At the HSE06 hybrid DFT level, a Si vacancy near the interface of SiO2 on the polar faces of 4H-SiC (model 4) (3.8 Å into the 4H-SiC from interface 2, the C face, (000-1), of 4H-SiC against SiO2, at a site bonded to 4 C) (remark: one site in one model; this method missed its lab check) shows an isotropic C-13 hyperfine coupling of the atom with the most spin (charge state -2) of 64.4 MHz.